monoclinic (P21/c) ZrO2 with La on 12.5% of the cation sites and compensating vacancies on 3.12% of the O sites, clamped to the polar phase's (001) plane at -2% biaxial strain, in its own lowest orientation, one quasi-random Zr28La4O62 cell; HSE06 on r²SCAN+rVV10 geometries (remark: not checked against measurements); calculated band gap (counting any defect levels) 5.19 eV
excess Cu atom in non-crystalline Nb$_2$O$_5$, charge: +1, configurational average over supercells; DFT-r2SCAN (remark: a learned potential made the glass); Bader charge of Cu (at the transition state of migration) 0.84 e; net spin moment (at the transition state of migration) 0 μB; distance from Cu to its nearest atom (at the transition state of migration) 1.85 Å; strain energy of the glass (at the transition state of migration) 0.77 eV
dissociation step *CCHCC → *CCHC + *C on the (211) facet of Ir; r²SCAN+rVV10//rev-vdW-DF2 (remark: the same calculation in rev-vdW-DF2 missed its lab check); activation barrier from the adsorbed reactant 1.54 eV
amorphous In-Ga-Zn oxide (In:Ga:Zn = 2:1:2), In atom (neighbours O at 2.07, 2.14, 2.15, 2.16 and 2.22 Å; nearest metal Ga at 2.93 Å; 5.01 Å from the defect) at an O vacancy (charge +1; the missing O was bonded to 3 In and 1 Zn; nearest metals In at 2.0 Å, Zn at 2.1 Å, In at 2.2 Å, In at 2.6 Å and Zn at 3.6 Å); LAK on r²SCAN geometries (remark: not checked against measurements; a learned potential made the glass; the isotropic part lacks core polarization; this form is never the stable one in HSE06); isotropic ¹¹⁵In hyperfine coupling 41.5 MHz; principal ¹¹⁵In hyperfine value (smallest in size) 40.9 MHz; principal ¹¹⁵In hyperfine value (middle in size) 41.4 MHz; principal ¹¹⁵In hyperfine value (largest in size) 42.2 MHz
rutile PtO$_2$, after r2SCAN structural relaxation; LAK (remark: it has a gap, or nearly one, in some functional, so may be no metal; the lattice has imaginary phonons at 295 K in one or more functionals); product ρλ of resistivity and mean free path (constant mean free path, along a) 63.6 ×10⁻¹⁶ Ω m²; product ρλ of resistivity and mean free path (constant mean free path, along c) 63.6 ×10⁻¹⁶ Ω m²; product ρλ of resistivity and mean free path (constant mean free path, from the conductivity's mean over directions) 63.6 ×10⁻¹⁶ Ω m²
cubic Ta (#229), isolated [110] wire in vacuum, 0.63 nm in diameter,, longitudinal transport at 300 K, 8 atoms per period; RPBE on rescaled r²SCAN geometries (remark: not checked against measurements; functionals differ widely on its moments; its moments gain little, and may vanish with more k-points); ballistic conductance 4.63 G₀; ballistic conductance per cross-sectional area 1.14 ×10¹⁵ S/m²; ratio to the bulk's ballistic conductance per area 0.676; ratio to the bulk's conductivity (at the same constant relaxation time) 0.495
one aluminum atom on an unsupported 1T-HfS$_2$ monolayer with two sulfur vacancies, one on each side, at the closest possible distance; rev-vdW-DF2 on r²SCAN+rVV10 geometries (remark: not checked against measurements); barrier to pass through the sheet from where it lands 0.91 eV
Ni(PF$_3$)$_4$(ads) on NiSi(111) with Ni/Si termination; r²SCAN+rVV10//rev-vdW-DF2 (remark: the same calculation in rev-vdW-DF2 missed its lab check); adsorption energy (negative if bound) -0.63 eV; formation energy (against Ni(s), HF(g), PH3(g) and H2(g)) -8.86 eV
CH2NH2 adsorbed on Si-terminated ZrSi2(021) (axes c < a < b); rev-vdW-DF2 (remark: this method missed its lab check); formation energy (against CH4(g), NH3(g) and H2(g)) -0.15 eV
amorphous phase of InGaZnO$_4$ (270 K/ps quench), O atom (bonded to 3 Ga and 1 Zn; 3.33 Å from the defect) at an O vacancy (charge 0; the missing O was bonded to 1 In and 3 Zn; nearest metals In at 1.4 Å, Zn at 1.7 Å, Zn at 2.1 Å, Zn at 2.4 Å and Ga at 3.7 Å); HSE06 on r²SCAN geometries (remark: such values missed their lab check; a learned potential made the glass); quadrupole coupling C_Q of ¹⁷O -3.12 MHz
AlMe3 adsorbed on bare Si0.5Ge0.5(100), with buckled dimers (p(2×2)), coverage 0.82 per nm², reacted: split into AlC2H6 (on Ge and Si) and CH3 (on Si), 1 Al-C bond opened; rev-vdW-DF2//r²SCAN+rVV10 (remark: the same calculation in r2SCAN+rVV10 missed its lab check; one random arrangement of the alloy; counts from the monomer, though the vapour can be largely dimers); reactive adsorption energy from the gas (negative if exothermic) -1.95 eV
single Ga dopant replacing a host atom 2.3 Å under the Pt(111) surface; rev-vdW-DF2 (remark: this method missed its lab check on pure metals); substitution energy (Ga taken from gaseous GaH3 minus 3/2 H2, Pt returned to solid Pt) -3.29 eV; segregation energy (from the like site 4.6 Å deep, negative if this site is favored) -0.13 eV